Calculated properties

## Sr<sub>4</sub>Ca<sub>4</sub>Mg<sub>3</sub>Ag (P1)
PBEsol results
formation enthalpy: -0.04 eV atom⁻¹